Within r2SCAN, a neutral As interstitial in Sr2Cu4GeAs3 (P-4m2) (30-atom cell, from the pure elements) is found to have an E_f of 2.91 eV.
Within BEEF-vdW, Ti2FePt2CuAl2 (P-4m2, #115) is found to have a mean density of states in a window of roughly ±0.4 eV centred on EF of 0.529 states/eV per atom, a spin polarisation near the Fermi level of 18.86 % and a maximum atom-resolved spin moment of 1.631 Bohr magnetons.
Within PBEsol, HoCuAs2 (P4/nmm, #129) is found to have a magnetization M of 0.93 Bohr magnetons per atom.
Within r2SCAN+rVV10, a neutral Pt vacancy (site 4 of 4) in Y2Pt9Ag (P4/mmm) (24-atom cell, from the pure elements) (remark: doubtful: it includes the strain energy of another functional's geometry) is found to have an E_f of 1.26 eV.
Within HSE06, the (100) surface of MgZn5O6 (C2/m) (19.1 Å film) is found to have an ionization potential (IP) of 5.85 eV.
Al5P2As2Sb(11-20) (R3m, #160) (4.0 Å thick layer) was studied in PBEsol, where its electron affinity equals 3.80 eV.
Pt incorporated on the Ni sublattice (site 3 of 3) in MoNi5 (Cmmm, #65) (site fraction 1/30) was studied in HSE03, where its mean density of states in a window of roughly ±0.4 eV centred on EF equals 0.668 states/eV per atom.
Ni incorporated on the Ti sublattice in ZrTiTe4 (P2/m, #10) (site fraction 1/4) was studied in HSE06 (remark: doubtful: it includes the strain energy of another functional's geometry), where its substitution energy equals 2.67 eV.
Within r2SCAN, Hf2Ti2N3(001) (C2/m, #12) (10.1 Å thick layer) is found to have a mean density of states in a window of roughly ±0.2 eV centred on EF of 0.476 states/eV per atom.
Within HSE03, ZrTa5Mo6(001) (Immm, #71) (20.4 Å thick layer) is found to have a theoretical electronic band gap of 0.00 eV.
CaMgIn(100) (P4/nmm, #129) (13.3 Å thick layer) was studied in r2SCAN, where its theoretical electronic band gap equals 0.00 eV.
Within LDA, the (110) surface of Ca5Ag (P4/mmm) (5.3 Å film) (remark: doubtful: it includes the strain energy of another functional's geometry) is found to have a γ_surf of 0.71 J/m².
Within sX-LDA, the (110) surface of LaPt (Fm-3m) (8.4 Å film) (remark: doubtful: it includes the strain energy of another functional's geometry) is found to have a γ_surf of 1.12 J/m².
Within r2SCAN+rVV10, Nb4MoNi (P4/mmm, #123) is found to have a theoretical electronic band gap of 0.00 eV.
Within MACE-MPA-0 (machine-learned potential), RuCo2PtSi2 (P4mm, #99) is found to have an average volume per atom of 12.1 Å³/atom.
Within PBEsol, Rb2MgCl2Br2 (I4/mmm) is found to have a theoretical electronic band gap of 4.30 eV.